First-principles data

With HISS, we obtain for La3RuSb [Pm-3m] an elastic Debye temperature of 193.8 K.

Calculations on ordered CdS0.4Te0.6 [I-4m2] with GGA-PBEsol yield an elastic Debye temperature of 176.2 K.

Calculations on CoZnSb [F-43m] with GGA-PBEsol yield an elastic Debye temperature of 297.2 K.

Calculations on LaCu2Al [R-3m] with GGA-PBEsol yield an elastic Debye temperature of 273.4 K.

With r²SCAN, we obtain for Ba2SnPbO6 [C2/m] an elastic Debye temperature of 309.9 K.

Calculations on Cd5ZnTe4Se2 [Cm] with GGA-PBEsol yield an elastic Debye temperature of 172.9 K.

With GGA-PBEsol, we obtain for CsIrS2 [R-3m] an elastic Debye temperature of 292.1 K.

Calculations on HfRh2Pt [P4/mmm] with GGA-PBEsol yield an elastic Debye temperature of 398.5 K.

With GGA-PBEsol, we obtain for Nb5Ni [Cmmm] an elastic Debye temperature of 337.8 K.

With r²SCAN, we obtain for BeCdGe2As4 [I-4] an elastic Debye temperature of 330.5 K.

Calculations on Gd3GaO6 [Cm] with SevenNet-0 (machine-learned potential) yield an elastic Debye temperature of 290.6 K.

With SevenNet-l3i5 (machine-learned potential), we obtain for Mn2Fe2InGa3 [Fmmm] (remark: not the ground state) an elastic Debye temperature of 301.2 K.

Calculations on Al3PO7 [R3m] with GGA-PBEsol yield an elastic Debye temperature of 789.4 K.

Calculations on ordered Sr0.5Ca0.5PbO3 [Pmc21] with HSE yield an elastic Debye temperature of 387.1 K.

With GGA-PBEsol, we obtain for TiCoMo [Imma] an elastic Debye temperature of 416.1 K.

With GGA-PBEsol, we obtain for Cs2CoCl6 [Fm-3m] an elastic Debye temperature of 139.1 K.